compound	case	theory	remark	Ir 4f7/2 BE (vs. E<sub>F</sub>, one-point calibration to experiment) [eV]	E<sub>B</sub>(Ir 4f7/2) − E<sub>B</sub>(substrate Ir 4f7/2) [eV]
pristine iridium (111) substrate	surface Ir atom (bonded to 9 Ir, and to 2 C of the adsorbate; 0.2 Å above the adsorbate-free surface's top heavy atom; one of 2 alike) beside reacted MgCp2 (split into C5H5Mg (on Ir) and C5H5 (on Ir)), adsorbate coverage of 0.98 per nm²	PBEsol ΔSCF on r2SCAN+rVV10 geometries	its lab check passed, but had no case like this; other products may be lower	60.62	-0.19